Simulation summary

We ran r²SCAN+rVV10 on NaCrSn2S6 in P-31m, No. 162 and found that its volume is 23 Å³/atom.

We ran PET-MAD, harmonic (on a structure that the potential relaxed and DFT didn't) on LiLaSnP2 in Pnma, No. 62 and found that its lowest optical phonon at Γ (negative if imaginary) by a learned potential is 52 cm⁻¹, its highest phonon at Γ without the LO shift by a learned potential is 429 cm⁻¹, its lowest phonon among the waves that double the cell (negative if imaginary) by a learned potential is 34 cm⁻¹, its most imaginary phonon (negative, or 0 if there is none) by a learned potential is 0 cm⁻¹, its top of the phonon spectrum by a learned potential is 429 cm⁻¹ and its mean phonon frequency by a learned potential is 194 cm⁻¹.

When KNaB2O4 in Pmn2_1, No. 31 is calculated with DD-r²SCANH, the excess of the least direct gap over the band gap by DD-r2SCANH is 0.09 eV.

When V8O9 in P-1, No. 2 is calculated with r²SCAN+U, the volume is 10 Å³/atom.

When CsIO4 in Pnma is calculated with r2SCAN, the energy of formation is -0.7 eV/atom.

When HfZrS6 in Pm, No. 6 is calculated with HSE06, the computed band gap is 1.9 eV.

When RhGeS in P2_1/c, No. 14 is calculated with r2SCAN, the net moment is 0.0 μB/atom.

When FeNiPdPt in Pmmm, No. 47 is calculated with r2SCAN, the largest atomic moment is 3.47 μB, the magnetisation is 1.10 T, the size of the spin polarisation at Fermi level is 62 % and the lead of parallel spins over the best other order is 39 meV per magnetic atom.

We ran r²SCAN+D4 on (HNO3)2(Cl2) in P21/c and found that its net moment is 0.0 μB/atom.

When BaCuFeSe3 in Ama2, No. 40 is calculated with r2SCAN, the energy of formation is -1.0 eV/atom.

We ran r2SCAN on Cs2Li3CrTe4 in P21/m and found that its energy of formation is -1.0 eV/atom.

When Zr3Nb6Ga in P4mm is calculated with PBE, the energy of formation is -0.1 eV/atom.